{"compound": "orthorhombic Bi2Se3", "space_group": "Pnma", "system": "pressure: 1.5 GPa", "experiment": "Bi2Se3 (R-3m) at ambient pressure: electron mass 0.155 m_e", "method": "DFT-LDA", "average electron effective mass [m_0]": 0.35}
{"compound": "orthorhombic NaGeNO", "space_group": "Pca2_1", "system": "+1.5% shear, axes [001] and [010]", "method": "DFT (PBE)", "average electron effective mass [m_0]": 0.33}
{"compound": "orthorhombic SnSe", "space_group": "Cmcm", "method": "LDA (VWN)", "average electron effective mass [m_0]": 0.22}
{"compound": "monoclinic ordered Zr0.5Ti0.5O2", "space_group": "Cm", "system": "+1.6% [010] uniaxial strain, lateral dimensions fixed", "method": "GLLB-SC", "average electron effective mass [m_0]": 7.95}
{"compound": "Cs2Pb2Cl3I3", "space_group": "Pmm2", "system": "at 1 GPa", "method": "DFT (PBE)", "average electron effective mass [m_0]": 0.25}
{"compound": "monoclinic Zn2SnGeO6", "space_group": "C2/m", "system": "+1% uniaxial strain parallel to [001]", "method": "DFT (PBEsol)", "average electron effective mass [m_0]": 0.22}
{"compound": "tetragonal SnZnO2", "space_group": "P4mm", "system": "pressure: 6 GPa", "method": "DFT-LDA", "remark": "doubtful: it relaxed to a cell whose proportions differ from the given one's by over 8%", "average electron effective mass [m_0]": 0.60}
{"compound": "trigonal MgB2Cl8", "space_group": "P-3m1", "method": "PBE+D3(BJ)", "average electron effective mass [m_0]": 0.75}
{"compound": "Ba2SrZr3O9", "space_group": "P4/mmm", "method": "vdW-DF-cx", "average electron effective mass [m_0]": 0.49}
{"compound": "GeBiSbTe4", "system": "isolated sheet", "method": "WC", "average electron effective mass [m_0]": 0.09}
{"compound": "monoclinic In2AlGaMg2O8", "space_group": "Pm", "system": "+2% uniaxial strain parallel to [001]", "method": "DFT (PBE)", "average electron effective mass [m_0]": 0.27}
{"compound": "monoclinic Hf3SnO8", "space_group": "P2/m", "system": "pressure: 3 GPa", "method": "LAK", "average electron effective mass [m_0]": 0.64}
{"compound": "orthorhombic Sr2HfPbO6", "space_group": "Amm2", "method": "DFT (PBE)", "average electron effective mass [m_0]": 0.26}
{"compound": "LuAlNb2O8", "space_group": "Cm", "method": "rSCAN", "average electron effective mass [m_0]": 1.26}
{"compound": "monoclinic ScCu2AlO4", "space_group": "C2/m", "method": "DFT (PBEsol)", "average electron effective mass [m_0]": 0.66}
{"compound": "GeSi5", "space_group": "Pmma", "system": "at 4.5 GPa", "method": "AM05", "remark": "doubtful", "average electron effective mass [m_0]": 0.25}
{"compound": "BeMg3Hg3S7", "space_group": "R3m", "method": "PBEsol+D3(BJ)", "average electron effective mass [m_0]": 0.14}
{"compound": "orthorhombic Zr3GeO8", "space_group": "Pmm2", "method": "revPBE", "average electron effective mass [m_0]": 0.50}
{"compound": "Ga5AlN6", "space_group": "P3m1", "system": "+1% uniaxial strain along [11-20]", "method": "DFT (PBEsol)", "average electron effective mass [m_0]": 0.19}
{"compound": "orthorhombic PbGeSSe", "space_group": "Pmc2_1", "system": "(010)-plane biaxial strain: -1%", "method": "DFT (PBEsol)", "remark": "doubtful", "average electron effective mass [m_0]": 0.21}
{"compound": "monoclinic ordered GaP0.25As0.75", "space_group": "Pc", "system": "(010)-plane biaxial strain: +1%", "experiment": "GaP0.25As0.75 (alloy, F-43m): electron mass 0.15 m_e (5.7e+18 carriers per cm³, 300 K, n-type, reflectivity and Faraday rotation)", "method": "DFT (PBEsol)", "average electron effective mass [m_0]": 0.04}
{"compound": "rhombohedral CdZn6Se3Te4", "space_group": "R3m", "system": "(0001)-plane biaxial strain: +3%", "method": "DFT (PBEsol)", "remark": "doubtful: the gap is so narrow that the bands may be inverted", "average electron effective mass [m_0]": 0.07}
{"compound": "GaAl3N4", "space_group": "Cm", "system": "-0.75% biaxial strain in the (001) plane", "method": "DFT (PBEsol)", "average electron effective mass [m_0]": 0.28}
{"compound": "tetragonal MgPbZrHfO6", "space_group": "I-4", "method": "r2SCAN meta-GGA", "remark": "doubtful", "average electron effective mass [m_0]": 0.48}
{"compound": "orthorhombic ScPb2NbO6", "space_group": "Pmm2", "method": "r2SCAN meta-GGA", "remark": "doubtful", "average electron effective mass [m_0]": 0.99}
{"compound": "YLuAl2O6", "space_group": "P-3m1", "system": "+1.6% biaxial strain in the (10-10) plane", "method": "DFT (PBE)", "average electron effective mass [m_0]": 0.38}
{"compound": "monoclinic ordered Si0.5Ge0.5", "space_group": "C2/c", "system": "pressure: 2 GPa", "method": "r2SCAN meta-GGA", "remark": "doubtful", "average electron effective mass [m_0]": 0.26}
{"compound": "rhombohedral AgTaO3", "space_group": "R-3c", "system": "+0.75% uniaxial strain parallel to [0001]", "method": "DFT-LDA", "average electron effective mass [m_0]": 0.44}
{"compound": "rhombohedral CdSnO3", "space_group": "R32", "system": "(0001)-plane biaxial strain: +1.5%", "method": "DFT (PBEsol)", "average electron effective mass [m_0]": 0.14}
{"compound": "orthorhombic Ga3AlP2Sb2", "space_group": "Fmm2", "method": "DFT (PBE)", "remark": "doubtful: the gap is so narrow that the bands may be inverted", "average electron effective mass [m_0]": 0.04}
{"compound": "As4Se3S3", "system": "sheet, +4% uniaxial strain along a shortest lattice vector", "method": "GLLB-SC", "average electron effective mass [m_0]": 1.00}
{"compound": "orthorhombic Sn2GeSiO8", "space_group": "Cmm2", "method": "mBJ", "average electron effective mass [m_0]": 0.30}